First-principles data

We ran PBEsol on Li4OI2 in I4/mmm, tetragonal and found that its εs is 11.